Computed values

TiCoGe2Si2 (space group R3m), neutral Ti interstitial, 24-atom cell, from the pure elements by RPBE (remark: doubtful: it includes the strain energy of another functional's geometry) => formation energy 0.57 eV
GaVC2 (space group R3m, No. 160) by DFT (LDA) => electron band mass 0.56 m_e